Computed values

* Mg2ZrTiO6 [P4mm]: SevenNet-0 (machine-learned potential) formation energy -2.8 eV/atom
* Pb2ZrTiO6 [Pmm2]: BLYP (remark: doubtful: it relaxed to a cell whose proportions differ from the given one's by over 8%) formation energy -2.7 eV/atom